Computed values

| formula | symmetry | theory | shortest distance between two atoms [Å] |
|---|---|---|---|
| V2O3 | C2/m | r2SCAN meta-GGA | 1.768 |